Computed values

We ran HSE on an interstitial H atom in 4H-carborundum (4H polytype, charge 0, spin 1/2, about C3v symmetry, nucleus: Si with 4 C at 1.88 to 1.89 Å, 2.48 Å from the atom with the most spin, mean of 3 alike) (remark: this charge is never the stable one; the isotropic part lacks core polarization) and found that its isotropic ²⁹Si hyperfine parameter A_iso is -15.6 MHz and its ²⁹Si anisotropic HFCC A_aniso (A∥ = A_iso + 2A_aniso) is -1.35 MHz.
We ran PBEsol on HSE06 geometries on interstitial N next to interstitial O in diamond cubic Si [Fd-3m] (charge 0, spin 1/2, about Cs symmetry, nucleus: Si with 1 O at 1.64 Å, 1 N at 1.74 Å and 2 Si at 2.32 to 2.33 Å, 2.94 Å from the atom with the most spin) (remark: this charge is never the stable one; the isotropic part lacks core polarization) and found that its isotropic ²⁹Si hyperfine parameter A_iso is -30.6 MHz and its ²⁹Si anisotropic HFCC A_aniso (A∥ = A_iso + 2A_aniso) is -1.55 MHz.
We ran HSE on Y on Si's site in beta-Si3N4 [P63/m] (charge 0, spin 1/2, about Cs symmetry, nucleus: Si with 4 N at 1.65 to 1.78 Å, 3.72 Å from the atom with the most spin, mean of 2 alike) (remark: the isotropic part lacks core polarization) and found that its isotropic ²⁹Si hyperfine parameter A_iso is 3.61 MHz and its ²⁹Si anisotropic HFCC A_aniso (A∥ = A_iso + 2A_aniso) is -0.19 MHz.